DFT results

With r2SCAN, we obtain for V₂OSe₂ (space group I4/mmm, tetragonal) a net magnetization of 0.00 μB per atom.
Calculations on Zr2CCl2 (space group P-3m1) with r2SCAN+rVV10 yield a ρ_calc of 4.82 g cm⁻³ and an energy relative to competing phases of -129 meV/atom.
Calculations on BaPtF₅ (space group P1̄, triclinic) with r2SCAN yield a ρ_calc of 6.42 g cm⁻³, an energy relative to competing phases of 64 meV/atom and an atomization energy per atom of 4.41 eV/atom.
Calculations on SrAcNI₂ (space group C2/m, monoclinic) with HSE06 yield a calculated min. direct gap of 2.89 eV.